First-principles data

transition-state theory on rev-vdW-DF2//r2SCAN+rVV10 (no better than guessing on published processes) predicts that the initial uptake of tricarbonyl(trimethylenemethane)ruthenium after the inhibitor trimethoxy(propyl)silane (100 Pa; a full layer wherever it stays) on TiN(100) (bare) vs. a-Si3N4 (NH2: 4.3 nm⁻², NH: 4.3 nm⁻²) (at 10 Pa precursor) (remark: this method missed its lab check on sticking probabilities; first steps on ideal surfaces, not a film's selectivity; one patch of a glass that a learned potential made; the limits are for a further step that takes 1 s or no time; the slab has a lower form; this approach missed its lab check on selectivity) has a lower end of the estimated range of log10 of the TiN(100) versus Si3N4 uptake-rate ratio at 150 °C of 3.8, a lower end of the estimated range of log10 of the TiN(100) versus Si3N4 uptake-rate ratio at 250 °C of 0.6, a lower end of the estimated range of log10 of the TiN(100) versus Si3N4 uptake-rate ratio at 350 °C of -1.6, an upper end of the estimated range of log10 of the TiN(100)-to-Si3N4 uptake rate ratio at 150 °C of 13.7, an upper end of the estimated range of log10 of the TiN(100)-to-Si3N4 uptake rate ratio at 250 °C of 12.0 and an upper end of the estimated range of log10 of the TiN(100)-to-Si3N4 uptake rate ratio at 350 °C of 9.7.